Na2CdTe2 (P3m1) | BLYP | theoretical band gap 0.6 eV
BaAsH (P21/m, #11) | HSE06 | theoretical band gap 1.2 eV
NaSr2InI2Br4 (P1, #1), at 2 GPa | PBEsol | static dielectric constant 10
RbK2TlBr4 (P2/m, #10), +3.6% biaxial strain in the (001) plane, other dimensions held | HSE06 | theoretical smallest direct gap 4.720 eV
BaCuGe2 (R-3m) | PBEsol | volume 22 Å³ per atom
CaGeC (P4/nmm, #129) | PBEsol | resistivity at 300 K 32 μΩ cm
Hg3ZnSeTe3 (Pmm2) | rev-vdW-DF2 (remark: without LO-TO splitting) | highest zone-center phonon frequency 162 cm⁻¹
L12 NbIr3, +2% uniaxial strain along [110] | HSE06 | theoretical band gap 0.0 eV
Ba6Se3TeS2 (C2/m, #12) | PBEsol | mean electronic relative permittivity 5.499 | long-wavelength refractive index (mean over directions) 2.345
Ir2Cu (I4/mmm, #139) | PBEsol | volume 13 Å³ per atom
InGaAlP3 (Cm, #8) | HSE06 (remark: doubtful) | mean electron effective mass 0.34 electron masses
MgHfN2 (R-3m, #166), -1% uniaxial strain along [0001] | LDA (VWN) | theoretical smallest direct gap 2.200 eV